Calculated properties

Q: What does r2SCAN give for O_i in a-InGaZnO4 (quench rate 270 K/ps) (peroxide site, distances for charge 0: r(Zn–O_a) = 1.91, 1.98 Å, r(Ga–O_b) = 1.91 Å, r(Zn–O_b) = 2.16 Å) (remark: a learned potential made the glass; not checked against measurements, and a related check on crystals missed; a single hole may be bound too weakly; one site in one model)?
A: The (−1/0) CTL below the CBM is 0.78 eV, the (−2/−1) CTL below the CBM is 1.07 eV, the (−1/0) CTL above the VBM is 0.74 eV and the (−2/−1) CTL above the VBM is 0.44 eV.

Task: estimate the r²SCAN+rVV10 result for a slab model of the orthorhombic Pca21 HfO2 (100) surface (free-standing, 6 cation layers) (c-axis polarization, 2 NH3 added to each side of the slab, in-plane cell area 25 Å²) (remark: not checked against measurements; it may have no barrier to the lower form; only metastable).
Answer: relative change in interlayer spacing from the bulk value for cation layers 1 and 2 (layer 1 at the surface, mean of the two faces) 0.5 %, relative change in interlayer spacing from the bulk value for cation layers 2 and 3 (layer 1 at the surface, mean of the two faces) 0.3 % and relative change in interlayer spacing from the bulk value for cation layers 3 and 4 (layer 1 at the surface, mean of the two faces) 0.2 %

Q: What does transition-state theory on HSE06-D3(BJ)//r²SCAN+rVV10 with a ωB97M-V cluster correction give for the etch step (*Si)(*SiH)2SiF + HF(g) → (*SiH)2SiF2 + *SiH (HF breaking the Si-Si back bond) on Si(110) with a monolayer of H (one on each outermost Si atom) (supercell cross-section 1.25 nm²) (remark: r2SCAN+rVV10 missed its lab check on barriers)?
A: The log10(r/s⁻¹) for barrier crossing per vacant site from the gas at 1 Torr and 25 °C is -23.9, the log10(r/s⁻¹) for barrier crossing per vacant site from the gas at 1 Torr and 250 °C is -12.3, the log10(r/s⁻¹) for barrier crossing per vacant site from the gas at 1 Torr and 600 °C is -6.0, the log₁₀[k(25 °C)/s⁻¹] for reaction from the adsorbed complex is -18.6 and the log₁₀[k(250 °C)/s⁻¹] for reaction from the adsorbed complex is -5.5.

Task: estimate the HSE06 ΔSCF on r²SCAN+rVV10 geometries result for a Cl atom (in CH3Cl3Mo; bonded to Mo; one of 3 alike) of the adsorbed product of the step O-MoCl4* + AlMe3 → O-MoMeCl3* + AlMe2Cl (earlier: MoCl5 binds at O-H and loses Cl as HCl) on α-cristobalite SiO2(101) with 4.9 single silanols per nm² (coverage 0.61 per nm²) (remark: its lab check passed, but had no case like this; the product may have lower forms).
Answer: EB(Cl 2p3/2) (adsorbate-free surface E_vac = 0, calibrated to one experimental line) 204.81 eV